Computed values

1. reaction Ru(CH2CHCH2)2(cod)(g) + 14 NH3(g) → Ru(s) + 14 HCN(g) + 25 H2(g), cod: 1,5-cyclooctadiene: optB88-vdW//rev-vdW-DF2 (remark: this method missed its lab check, putting depositions too far uphill) reaction energy (electronic) 28.86 eV, free energy of reaction, ΔGr, at 200 °C and a partial pressure of 1 bar for each gas 7.44 eV, free energy of reaction, ΔGr, at 300 °C and a partial pressure of 1 bar for each gas 4.17 eV, free energy of reaction, ΔGr, at 400 °C and a partial pressure of 1 bar for each gas 0.84 eV
2. clean TiN(100), ordered monolayer of the amine C8H19N (R-NH2 → RNH2*, R = octyl): rev-vdW-DF2 (remark: this kind of calculation missed its lab check) optimal packing density among 3.2, 3.74 and 4.48 (lowest energy per molecule) 3.20 molecules/nm²
3. interstitial hydrogen near the interface between amorphous HfO2 and the underlying amorphous InGaZn4O7, depth of 1.8 Å in amorphous HfO2 from interface 1, 1 O neighbor(s) in charge state +1, 1 Ga and 1 Zn neighbor(s) in charge state -1: TASK (remark: one site in one model; shallow levels aren't counted) only stable charge state within the gap of amorphous InGaZn4O7 1 e
4. H2O adsorbed on Si-terminated PtSi(011) (axes b < a < c): rev-vdW-DF2 (remark: this method missed its lab check) adsorption energy (negative values indicate binding) -0.53 eV
5. amorphous HfO2 with 6.7×10¹⁴ OH/cm², reaction O-[C5H13O2Si]* + Hf(NMe2)4 → O-Hf(NMe2)3* + [C5H13O2Si]NMe2* (Hf(NMe2)4 = tetrakis(dimethylamido)hafnium) at a full inhibitor layer of trimethoxy(propyl)silane (bound by Si(nPr)(OMe)3 + H* → SiC5H13O2* + CH4O; 2.5 per nm²), 1.19 nm² slab cell, gas phase at 10 Pa: transition-state theory on r²SCAN+rVV10 (remark: not checked against measurements; from a constrained structure, not a true saddle; one patch of a glass that a learned potential made; the final products' energy is unknown; with estimated vibrations) log10 of the net turnover frequency in s⁻¹ at 150 °C, neglecting competing reactions -41.9, log10 of the net turnover frequency in s⁻¹ at 250 °C, neglecting competing reactions -35.4, log10 of the net turnover frequency in s⁻¹ at 350 °C, neglecting competing reactions -30.9
6. O-deficient, N-doped tetragonal ZrO2 (P42/nmc) with 3.12% N on anion sites and 1.56% compensating vacancies on O sites, constrained to polar-phase (111) (ε_biaxial = 0%), own most stable orientation, Zr32O61N2 per cell: DFT-LDA (remark: not checked against measurements) mean optical dielectric constant 5.70
7. EI fragmentation pathway YH + e⁻ → Y⁺ + H + 2e⁻ (gas phase): r²SCAN-D4//ωB97X-D3(BJ) (remark: not checked against measurements; a ground state's spin is unsure) 0 K thermochemical threshold energy 8.66 eV
8. InGaZnO4 quenched into the amorphous state at 270 K ps⁻¹, Zn atom (bonded to 5 O at 1.97 to 2.12 Å), non-defective cell, melt-quench realization 6: LAK on r²SCAN geometries (remark: such values missed their lab check; a learned potential made the glass; the sign means little, as η is near 1) ⁶⁷Zn quadrupole coupling C_Q (eQV_zz/h) -6.1 MHz
9. bare Mo(110), Al atom (in C4H10Al; bonded to 2 C, and to 4 Mo of the surface) of reacted AlEt3 (split into C4H10Al (on Mo) and C2H5 (on Mo)), coverage 0.89 per nm²: PBEsol ΔSCF on r²SCAN+rVV10 geometries (remark: its lab check passed, but had no case like this; its calibration, in a metal, may not carry over; other products may be lower) BE(Al 2p3/2) relative to the Fermi edge with single-line experimental calibration 72.19 eV
10. β-Si3N4(0001) with 6.0 NH2 and 6.0 NH per nm², surface N atom (bonded to H and Si, and to Si of the adsorbate; donating an H bond to N; level with the adsorbate-free surface's top heavy atom) beside the adsorbed product of the step N-SiH2Cl* + H → N-SiHCl* + H2 (earlier: SiH2Cl2 binds at N-H and loses Cl as HCl), coverage 0.67 per nm²: PBEsol ΔSCF on r²SCAN+rVV10 geometries (remark: its lab check passed, but had no case like this; the product may have lower forms) N 1s core-electron binding energy (CEBE) from the adsorbate-free substrate's vacuum level on a scale anchored to one measured line 401.70 eV, nitrogen 1s core-electron binding energy shift (ΔCEBE) from the same level in the substrate 1.14 eV
11. anatase TiO2/GeO2 (001) superlattice, 3 and 1 cation planes in turn, stress-free, space group P-4m2, the ideal anatase cell's axes a ≤ b, single domain at 0 K and fixed strain: DFT (PBEsol) (remark: the same calculation in r2SCAN+rVV10 missed its lab check) directionally averaged static relative permittivity εr 29.5, static k value (out of plane) 18.2, static dielectric tensor component εaa 35.2, b-axis static dielectric constant 35.2, static permittivity εc 18.2
12. cyclo[CH(CH3)CH2CH2CH2CH2]* → cyclo[C(CH3)CH2CH2CH2CH2]* + H* on Pt(111): harmonic transition-state theory on rev-vdW-DF2 (remark: this method missed its lab check on barriers) 200 °C forward rate constant, log10(k/s⁻¹) 5.0, 300 °C forward rate constant, log10(k/s⁻¹) 6.3, 400 °C forward rate constant, log10(k/s⁻¹) 7.2, log10 kb (s⁻¹ per site, unit coverages) at 300 °C 5.8, log10 of the reactive sticking coefficient at 300 °C -3.5